First-principles data

1. Ti₃C₂N [P3̄m1]: MACE-MPA-0 (machine-learned potential) bulk modulus B 281 GPa
2. MgCdSn₂P₄ [I4̄]: DFT-PBEsol bulk modulus B 63 GPa
3. CaGe3S4 [Pm]: r²SCAN+rVV10 (remark: doubtful: this method may have relaxed the cell to another structure than the given one) bulk modulus B 45 GPa
4. RbAlSi [P6̄m2]: AM05 bulk modulus B 34 GPa
5. CaY₂SnN [P4/mmm]: DFT-PBEsol bulk modulus B 85 GPa
6. Fe₅Ru [C2/m]: DFT-PBEsol bulk modulus B 218 GPa
7. V₃Cu₂ [I4/mmm]: DFT-PBEsol bulk modulus B 191 GPa
8. Mg₂Sb₂O₇ [C2/m]: DFT-HSE06 bulk modulus B 91 GPa
9. Gd₃KNa₂S₆ [C2/m]: SevenNet-0 (machine-learned potential) bulk modulus B 43 GPa
10. Li₄Mg₂ZnCdAs₄ [I4̄2m]: DFT-PBEsol bulk modulus B 52 GPa
11. ordered Ta₀.₅Nb₁.₅Ni [Fmm2]: DFT-PBEsol bulk modulus B 215 GPa
12. PdAu2Zn [I-4m2]: DFT-PBEsol bulk modulus B 170 GPa
13. Ga₃AlSbAs₃ [Amm2]: MACE-MPA-0 (machine-learned potential) bulk modulus B 57 GPa
14. ordered YSe₀.₇₅S₀.₂₅ [Pm3̄m]: DFT-PBEsol bulk modulus B 91 GPa
15. Na2CaSnSTe3 [Cm]: DFT-PBEsol bulk modulus B 14 GPa
16. YScSi [P4/nmm]: MACE-MPA-0 (machine-learned potential) bulk modulus B 68 GPa
17. V3CrMo [Cmcm]: DFT-PBEsol bulk modulus B 228 GPa
18. KTlH₂F₄ [I422]: PET-MAD-S 1.6 (machine-learned potential) bulk modulus B 32 GPa
19. Fe2NiGa [F-43m]: PET-OMat-S (machine-learned potential) bulk modulus B 165 GPa
20. ZrTi₅W₂Zn₄ [I4/mmm]: PET-OMat-S (machine-learned potential) bulk modulus B 120 GPa
21. Sr₄Ag [Pm3̄m]: PET-OMat-S (machine-learned potential) bulk modulus B 16 GPa
22. Sr₃CaN₂F₂ [R3̄m]: DFT-HSE06 bulk modulus B 62 GPa
23. TiNbMoCu [F4̄3m]: SevenNet-l3i5 (machine-learned potential) bulk modulus B 159 GPa
24. Li₄CaSb₂ [R3̄m]: PET-OMat-S+D3(BJ) (machine-learned potential) bulk modulus B 35 GPa
25. Ti₃Rh₃Ni₂B [P6̄2m]: DFT-PBEsol bulk modulus B 230 GPa
26. CsLiS [P4/nmm]: DFT-PBEsol bulk modulus B 22 GPa
27. PbSn₅S₆ [C2/m]: DFT-PBEsol bulk modulus B 60 GPa
28. ordered Ga₀.₅Al₀.₅As [P2/m]: DFT-PBEsol bulk modulus B 65 GPa
29. InGa₂PAs₂ [I4̄m2]: PET-OMat-S (machine-learned potential) bulk modulus B 60 GPa
30. TiRu₄Al₃ [I4/mmm]: DFT-PBEsol bulk modulus B 224 GPa
31. SrCa₂Bi₂ [P3̄m1]: DFT-PBEsol bulk modulus B 30 GPa
32. Cd3HgZn2Te6 [P3m1]: PET-OMat-S (machine-learned potential) bulk modulus B 36 GPa